Crystal  Symmetry  Method  Remark  net magnetic moment μ [μB per atom]  lab value
Ca3 Cu4 Ti3  P4/mmm  DFT (r2SCAN)  -  0.00  -
Fe2 Mg1 Y1  P4/nmm  DFT (r2SCAN)  -  0.00  -
CrF  Pnma  r2SCAN+U  -  0.00  -
Ba4 Mo2 O12 Tc1  R-3m  hybrid DFT (HSE06)  -  0.00  -
C1 In4  Pm-3m  DFT (r2SCAN)  -  0.00  -
Fe4 Ir6 Sn8 Ta7 Ti1  P-4m2  DFT (r2SCAN)  -  0.00  -
Ag2 F6 Li1  P3  DFT (r2SCAN)  the magnetic order is undecided  0.04  -
Ga1 In1 O6 V2  P2$_1$  r2SCAN+U  -  0.00  -
N5 Ti4 Y1  C2/m  DFT (r2SCAN)  -  0.00  -
Ir3 O20 Ru2 Si2 Ti3  Cmm2  r2SCAN+U  the magnetic order is undecided  0.04  -
Fe1 O4 Zr1  P4/mmm  r2SCAN+U  -  0.00  -
O4 Sb1 Sc1  Cmmm  DFT (r2SCAN)  -  0.00  -
Al1 Bi1 V3  R3m  r2SCAN+rVV10  the magnetic order is undecided  0.07  -
YAu4P2F  Cmmm  r2SCAN+rVV10  -  0.00  -
B3O3N  R32  DFT (r2SCAN)  -  0.00  -
Be1 Ge2 P2  C2  r2SCAN+rVV10  -  0.00  -
Bi4 Pd3 Rh2  Pmmn  r2SCAN+rVV10  -  0.00  -
Fe1 O3 Yb1  R3c  DFT (r2SCAN)  -  0.00  Fe1 O3 Yb1 (orthoferrite, Pnma): saturation moment per atom = 0.009 μB (in a saturating field, weak ferromagnetic moment of canted antiferromagnet)
Eu3Hf3Sb4  C2/m  DFT (r2SCAN)  the magnetic order is undecided  0.69  -
B12OS  R3m  r2SCAN+rVV10  -  0.00  -
MgFe3O4  Pmn21  r2SCAN+U  -  0.00  -
F8 Ge1 Ir1  P2/c  r2SCAN+rVV10  the magnetic order is undecided  0.00  -
AlO(NO3)  P61  DFT (r2SCAN)  -  0.00  -
Pt1 Se1  P4$_2$/mmc  DFT (r2SCAN)  -  0.00  -